Calculated properties

r²SCAN+rVV10 gives Ca15Al4Sb6Te12 (C2/m) a calculated density of 4.30 g/cm³, a decomposition energy (negative if stable) of 30 meV atom⁻¹ and a cohesive energy per atom of 4.01 eV/atom.

HISS predicts that ZnBeS2 (I-42d) has a theoretical electronic band gap at the HISS level of 4.58 eV and a theoretical E_g^dir − E_g (HISS) of 0.00 eV.